- trigonal YScIn [P3m1, #156], SL with (m, n) = (2, 2): PBE E_form -0.4 eV atom⁻¹
- trigonal NaLiSe2 [P3m1, #156]: r²SCAN E_form -1.0 eV atom⁻¹
- In2Te3, sheet: PET-OMAD-S (machine-learned potential) (remark: doubtful: it includes the strain energy of another functional's geometry) E_form -0.2 eV atom⁻¹
- AgGaTe2 [P3m1]: LDA E_form -0.1 eV atom⁻¹ [lab value: AgGaTe2 (I-42d): formation enthalpy -0.3633 eV/atom]
- CsSnBrCl2 [P4/mmm]: PET-MAD-S 1.6 (machine-learned potential) E_form -1.6 eV atom⁻¹
- NbWMo2C2Si2 [P3m1], 1 + 1 superlattice: PET-OMat-S (machine-learned potential) E_form -0.2 eV atom⁻¹
- tetragonal Fe4Co [I4/m, #87]: revTPSS (remark: doubtful: it includes the strain energy of another functional's geometry) E_form 0.0 eV atom⁻¹
- tetragonal Fe2Ni2Co [P4/m, #83], SL with (m, n) = (1, 1): PBEsol E_form 0.0 eV atom⁻¹
- monoclinic Be4IBr6Cl [Pm, #6], SL with (m, n) = (1, 1): rev-vdW-DF2 E_form -1.2 eV atom⁻¹
- hexagonal LaAg2 [P6/mmm, #191]: r²SCAN E_form -0.3 eV atom⁻¹
- MoTe2, sheet: PET-MAD-S 1.6 (machine-learned potential) (remark: doubtful: it includes the strain energy of another functional's geometry) E_form -0.3 eV atom⁻¹
- orthorhombic SnSiO4 [Pmn2_1, #31]: PBE (remark: doubtful: it includes the strain energy of another functional's geometry) E_form -1.9 eV atom⁻¹
- PbGeSe2Te, freestanding sheet: LDA (remark: doubtful: it includes the strain energy of another functional's geometry) E_form 0.0 eV atom⁻¹
- InTe, freestanding sheet: optB86b-vdW (remark: doubtful: it includes the strain energy of another functional's geometry) E_form -0.2 eV atom⁻¹
- hexagonal HfZrN2 [P-6m2, #187]: PBEsol (remark: doubtful: it includes the strain energy of another functional's geometry) E_form -1.9 eV atom⁻¹
- hexagonal MoN [P6_3/mmc, #194]: SevenNet-0 (machine-learned potential) E_form -0.4 eV atom⁻¹ [lab value: MoN (phase not stated): formation enthalpy -17 kcal/mol, or -0.369 eV/atom]
- Ga3PAs2 [I-4m2]: MACE-MPA-0 (machine-learned potential) E_form -0.4 eV atom⁻¹
- monoclinic TiPtSiGe [Pm, #6], SL with (m, n) = (1, 1): WC (remark: doubtful: it includes the strain energy of another functional's geometry) E_form -0.6 eV atom⁻¹
- layered perovskite Li2SrTa2O7 [I4/mmm, #139]: PBE E_form -2.8 eV atom⁻¹
- BiSbSTe2, freestanding sheet: optB88-vdW (remark: doubtful: it includes the strain energy of another functional's geometry) E_form -0.2 eV atom⁻¹
- orthorhombic InBr [Cmcm, #63]: PET-OMat-S+D3(BJ) (machine-learned potential) E_form -0.9 eV atom⁻¹ [lab value: formation enthalpy -175.3 kJ/mol, or -0.9084 eV/atom (298.15 K)]
- monoclinic BAlSbAs [Pm, #6], SL with (m, n) = (3, 3): PBEsol E_form 0.2 eV atom⁻¹
- tetragonal MnFeNi [I4mm, #107]: LDA (remark: doubtful: it includes the strain energy of another functional's geometry) E_form 0.0 eV atom⁻¹
- hexagonal SbTaC2 [P6_3mc, #186]: r2SCAN+rVV10 (remark: doubtful: it includes the strain energy of another functional's geometry) E_form 0.6 eV atom⁻¹
- YbRbSSe [R3m]: PBEsol (remark: doubtful) E_form -1.6 eV atom⁻¹
- hexagonal YNbN2Se [P-6m2, #187]: PBEsol E_form -1.4 eV atom⁻¹
- trigonal Hg4TeSSe2 [P3m1, #156], SL with (m, n) = (1, 1): PBE (remark: doubtful: it includes the strain energy of another functional's geometry) E_form -0.1 eV atom⁻¹
- orthorhombic NaAuO [Cmme, #67]: AM05 E_form -0.7 eV atom⁻¹
- Cd4Zn2Se3S3 [Pm], 1 + 1 superlattice: PET-OMAD-S (machine-learned potential) E_form -0.6 eV atom⁻¹
- triclinic RuPtNi2Si2Ge2 [P1, #1], SL with (m, n) = (2, 2): LDA (remark: doubtful: it includes the strain energy of another functional's geometry) E_form -0.5 eV atom⁻¹
- ZrNBr, freestanding sheet: PBE+D3(BJ) E_form -1.8 eV atom⁻¹
- monoclinic TiNbRe2 [C2/m, #12]: r²SCAN E_form -0.3 eV atom⁻¹